rev-vdW-DF2 gives RuO(dmpd) adsorbed on Ru(10-11) (dmpd: 2,4-dimethylpentadienyl) a minimum Ru-Ru bond length between adsorbate and surface of 2.50 Å, a d_min(C–Ru), adsorbate C to surface Ru of 2.17 Å, a d_min(O–Ru), adsorbate O to surface Ru of 2.05 Å, a longest C–C bond in the adsorbed species of 1.52 Å, a longest Ru-C bond length in the adsorbate of 2.25 Å and a Ru–O bond distance in the adsorbate of 2.13 Å.